formula; system; theory; remark; result
bare Rh(111) slab; Mo atom (bonded to O and 4 Cl, and to Rh of the surface) of intact adsorbed MoOCl4, coverage 1.01 per nm²; r2SCAN ΔSCF on r2SCAN+rVV10 geometries; "not checked against measurements; at best metastable, as a reacted form is lower; less sure for a transition metal in a compound"; "core-level Mo 3d5/2 binding-energy shift (relative to Mo bonded to O and 4 Cl in gaseous MoOCl4, after adding the adsorbate-free surface's work function) -5.82 eV; initial-state part of the Mo 3d5/2 shift (relative to Mo bonded to O and 4 Cl in gaseous MoOCl4, after adding the adsorbate-free surface's work function) -2.66 eV; final-state (screening) part of the Mo 3d5/2 shift (relative to Mo bonded to O and 4 Cl in gaseous MoOCl4, after adding the adsorbate-free surface's work function) -3.16 eV"
amorphous In-Zn oxide (In:Zn = 1:3); hydroxyl's O at interstitial H (charge +1); LAK on r2SCAN geometries; "such values missed their lab check; a learned potential made the glass; some sites include a lasting rearrangement of the glass"; "size of the quadrupole coupling C_Q of ¹⁷O (mean over the 8 sites where it's bonded to 1 In and 2 Zn) 5.39 MHz; size of the quadrupole coupling C_Q of ¹⁷O (mean over the 12 sites where it's bonded to 3 Zn) 4.94 MHz"
Ru(EtCp)2 adsorbed on Ru(10-15) precovered with 11.8 H per nm²; 1.69 nm² cell; r2SCAN+rVV10//rev-vdW-DF2; "the same calculation in rev-vdW-DF2 missed its lab check on clean surfaces; an adsorbate's ring lies on the surface, and has nearly left its metal; an adsorbed state may be short-lived"; "adsorption energy (negative if bound) -2.25 eV; change in adsorption energy from the clean surface (positive if weaker) 1.39 eV"
single Au adatom at a close-packed step of fcc Co(100); -; transition-state theory on r2SCAN+rVV10 with RPBE's prefactor; this method missed its lab check on barriers; "rate per path of hopping along the step's foot (25 °C) 1.2e+09 s⁻¹; rate per path of hopping along the step's foot (100 °C) 5.2e+09 s⁻¹; rate per path of hopping along the step's foot (250 °C) 2.7e+10 s⁻¹; rate per path of hopping along the step's foot (400 °C) 6.7e+10 s⁻¹"